Calculated properties

Crystal; Symmetry; System; Theory; Remark; Result
LiF(100)/tetragonal GeO2(110) interface, coincidence cell 3; -; -; r2SCAN+rVV10; -; "work of separation 0.429 J/m²; shortest distance across 2.05 Å; interface dipole 0.0427 eV"
KCl(100)/ferroelectric orthorhombic ZrO2(100); -; -; r2SCAN+rVV10 with HSE06 band edges; -; "valence offset (film less substrate) -0.169 eV; conduction offset (film less substrate) 0.924 eV"
junction between Al0.3125In0.6875P and MgS, strained to Ge (110); -; -; HSE06 + SOC; this method failed a lab check: barrier for electrons; electron barrier from the first layer into the second 0.374 eV
Pbcn Mo2C(010) on Pmc21 AlGaN2(010) [wurtzite (10-10)]; -; -; r2SCAN+rVV10; -; "shortest distance across 2.00 Å; interface dipole 0.341 eV"
Nb21S8(100)/BaSe(100) interface; -; -; r2SCAN+rVV10 with HSE06 band edges; this method failed a lab check: a barrier's change between two metals on one substrate; "electron barrier 0.0970 eV; hole barrier 2.57 eV"
Sr2ZnN2(110)/Na3AgO2(011) interface, coincidence cell 2; -; -; r2SCAN+rVV10; -; "work of separation 1.07 J/m²; shortest distance across 2.38 Å; interface dipole 0.415 eV"
1L-SnS2/Mg(0001) interface; -; -; r2SCAN+rVV10; the sheet didn't stay whole; "unrelaxed work of separation 9.09 J/m²; spacing 0.535 Å; work function of the contact 3.87 eV; change of vacuum level on adding the sheet 0.587 eV"
zinc-blende SiC; -; partner: Al(001); r2SCAN; -; "work of adhesion to Al(001) by r2SCAN 2.23 J/m²; wetting ratio with Al(001) by r2SCAN 1.04; energy of the interface with Al(001) by r2SCAN 2.04 J/m²"
Ta(110)/anatase-type TiO2(101) stack; -; -; r2SCAN+rVV10; -; spacing 1.47 Å
La(001)/CaF2(110) stack; -; -; r2SCAN+rVV10; -; spacing 2.72 Å
Pt(111)/CdTe(111)B interface, coincidence cell 3; -; -; r2SCAN+rVV10; -; "shortest distance across 2.63 Å; interface dipole 0.843 eV"
Fm-3m Al(110) on F-43m BeS(110); -; -; r2SCAN+rVV10; -; "shortest distance across 2.46 Å; interface dipole 0.0591 eV"
LuTaO4(010)/SrS2(112) interface; -; -; r2SCAN+rVV10; -; "work of separation 0.619 J/m²; shortest distance across 2.49 Å; interface dipole 0.814 eV"
SrS(100)/AlSb(110) interface; -; -; r2SCAN+rVV10; -; "work of separation 0.526 J/m²; shortest distance across 2.37 Å; interface dipole -1.78 eV"
hexagonal CdS(10-10)/Te2O5(10-1), coincidence cell 2; -; -; r2SCAN+rVV10 with HSE06 band edges; -; "valence offset (film less substrate) 1.55 eV; conduction offset (film less substrate) 0.408 eV"
junction between β-Ga2O3 and β-AlGaO3, strained to β-Al0.5Ga1.5O3 (001); -; -; a dielectric-dependent hybrid + SOC; this method failed a lab check: barrier for holes; hole barrier from the first layer into the second 0.0957 eV
Cmc21 Rb2S3(110) on P4mm PbTiO3(100); -; -; r2SCAN+rVV10 with HSE06 band edges; -; "valence offset (film less substrate) 0.991 eV; conduction offset (film less substrate) 0.529 eV"
Ar(110)/Si2N2O(110) interface; -; -; r2SCAN+rVV10; -; "work of separation 0.102 J/m²; shortest distance across 3.21 Å; interface dipole -0.0436 eV"
β-MgPd3; Pm-3m; (221) surface; r2SCAN; -; work function 4.43 eV
PbI2(0001) [4H polytype]/HfS2(0001); -; -; r2SCAN+rVV10 with HSE06 band edges; -; "valence offset (film less substrate) 0.256 eV; conduction offset (film less substrate) 0.608 eV"
TaCoSi; Pnma; -; PBEsol; -; volume 12.9 Å³ per atom
Pm-3m ScPd3(111) on P63/mmc Hf2S(0001); -; -; r2SCAN+rVV10; -; "work of separation 4.14 J/m²; shortest distance across 2.55 Å; contact potential -0.0577 eV"
junction between Ga0.375In0.625As and GaSb0.75As0.25, strained to InP (001); -; -; HSE06 + SOC; -; "electron barrier from the first layer into the second 0.683 eV; hole barrier from the first layer into the second -0.585 eV; theoretical first layer's gap 0.536 eV; theoretical second layer's gap 0.634 eV"
Na5Mg6Zn4Al5S20; Cm; -; r2SCAN; -; net magnetic moment 0.00 μB per atom